First-principles data

Within r2SCAN meta-GGA, Ba7GdAlZrTi6O24 (R3m, #160) is found to have a ρ of 6.13 g/cm^3, a decomposition energy (negative if stable) of 37 meV per atom and an energy of cohesion of 6.51 eV per atom.
GeSiTe2Se2 (C2, #5) was studied in r²SCAN+rVV10, where its ρ equals 4.68 g/cm^3, its decomposition energy (negative if stable) equals 58 meV per atom and its energy of cohesion equals 3.42 eV per atom.
Within r2SCAN meta-GGA, Sr3InN3 (P6_3/m, #176) is found to have a ρ of 4.87 g/cm^3, a decomposition energy (negative if stable) of 71 meV per atom and an energy of cohesion of 3.77 eV per atom.
Zr8N9 (P-3m1, #164) was studied in r2SCAN meta-GGA, where its ρ equals 6.76 g/cm^3, its energy of cohesion equals 6.99 eV per atom and its N(EF) equals 0.226 per eV per atom.
CdAl2SiSb4 (I-42m, #121) was studied in r²SCAN+rVV10, where its ρ equals 4.80 g/cm^3, its decomposition energy (negative if stable) equals 43 meV per atom and its energy of cohesion equals 3.20 eV per atom.
Within r2SCAN meta-GGA, Pt3Ga2Si4 (P-3m1, #164) is found to have a ρ of 9.45 g/cm^3, a decomposition energy (negative if stable) of 7 meV per atom, an energy of cohesion of 5.13 eV per atom and a N(EF) of 0.21 per eV per atom.
Within r2SCAN meta-GGA, Co5Ga4Te2 (R-3m) is found to have a ρ of 8.09 g/cm^3, an energy of cohesion of 3.72 eV per atom and a N(EF) of 0.436 per eV per atom.
Within r²SCAN+rVV10, NbCl5 (C2/m, #12) is found to have a ρ of 2.88 g/cm^3, a decomposition energy (negative if stable) of -195 meV per atom and an energy of cohesion of 3.80 eV per atom. Experiment gives it a density of 2.75 g/cm³ (given as specific gravity).